Computed values

According to hybrid DFT (HSE06), Ba2Pt6GaGe in R-3m has a near-Fermi-level density of states (DOS, window half-width ≈ 0.4 eV) of 0.326 states/eV per atom. At the DFT (r2SCAN) level, intermetallic Na₉Li₆Mg in Pm-3m (two solute atoms far from each other) shows a near-Fermi-level density of states (DOS, window half-width ≈ 0.4 eV) of 0.485 states/eV per atom. At the SOGGA level, Cs substituting for Ba in Ba2Mg3Ag in R-3m (1 in 8) shows a near-Fermi-level density of states (DOS, window half-width ≈ 0.4 eV) of 0.845 states/eV per atom. According to hybrid DFT (HSE06), a neutral Mn-on-Sc antisite defect in scandium zirconium manganese arsenide Sc₃Zr₃MnAs₂ in P31m (simulation box of 27 atoms) has a near-Fermi-level density of states (DOS, window half-width ≈ 0.4 eV) of 0.600 states/eV per atom, a spin polarisation in the vicinity of the Fermi level of 23.38 %, a total magnetic moment per cell of 8.434 Bohr magnetons and a maximum local spin moment of 4.289 Bohr magnetons. According to BLYP, a neutral N interstitial in SrIr4Zn8 in C2/m (26-atom cell) has a near-Fermi-level density of states (DOS, window half-width ≈ 0.4 eV) of 0.388 states/eV per atom. According to r²SCAN+SOC, Pb substituting for Al (site 7 of 7) in Ti5Al11 in P4mm (1 in 22) has a near-Fermi-level density of states (DOS, window half-width ≈ 0.4 eV) of 0.436 states/eV per atom. According to DFT (r2SCAN), the barium phosphide Ba₅P₃ in P6₃/mcm has a near-Fermi-level density of states (DOS, window half-width ≈ 0.4 eV) of 0.338 states/eV per atom. At the hybrid DFT (HSE06) level, Zr substituting for Ti (site 2 of 4) in Ti7C3N4 in R-3m (4.76% Zr) shows a near-Fermi-level density of states (DOS, window half-width ≈ 0.4 eV) of 0.249 states/eV per atom. At the DFT (PBEsol) level, HfZrCo2Ni2Zn2 in P-4m2 shows a near-Fermi-level density of states (DOS, window half-width ≈ 0.4 eV) of 0.717 states/eV per atom and a mixing enthalpy with respect to F-43m ZrCoNiZn and F-43m HfCoNiZn of 0.297 meV atom⁻¹. At the DFT (PBEsol) level, intermetallic Y₆RuRh₅ in Cmmm shows a near-Fermi-level density of states (DOS, window half-width ≈ 0.4 eV) of 0.417 states/eV per atom, an isotropic shear modulus μ (Hill approximation) of 43.45 GPa, a polycrystalline Young's modulus (Hill) of 116.6 GPa, a νH of 0.342, a longitudinal wave velocity of the polycrystalline aggregate of 4.682 km/s and a transverse wave speed cT in a polycrystalline solid of 2.295 km/s. At the HSE12s level, an In atom occupying a Sn lattice site (next to 2 Ge and 2 Sn) in ordered Sn₀.₄Ge₀.₆ in C2 (1 of 12 replaced) shows a near-Fermi-level density of states (DOS, window half-width ≈ 0.4 eV) of 0.154 states/eV per atom. At the DFT (r2SCAN) level, intermetallic Fe₃Co₂Ni₇ in Pmmm shows a near-Fermi-level density of states (DOS, window half-width ≈ 0.4 eV) of 0.539 states/eV per atom, a spin polarisation in the vicinity of the Fermi level of -50.54 % and a maximum local spin moment of 3.041 Bohr magnetons.